Calculated properties

tetragonal Cs2RbTlCl4 in I4/mmm, no. 139, -2% uniaxial strain along [001] by PBEsol+D3(BJ) => volume 35.1 Å^3/atom
triclinic Ba2LaRuO6 in P-1, no. 2, +1% biaxial strain in the (100) plane by PBEsol+DMFT (remark: not the ground state) => long-time d-shell moment in the paramagnet (maximum over sites) 2.383 μB, max. instantaneous d moment 2.695 μB
tetragonal Sc2MgZn in P4/mmm, no. 123 by PET-MAD-S 1.6 (machine-learned potential) => E_f -0.24 eV/atom
LaScCu2O4 in P-3m1 by MACE-MPA-0+D3(BJ) (machine-learned potential) => bulk elastic modulus 118 GPa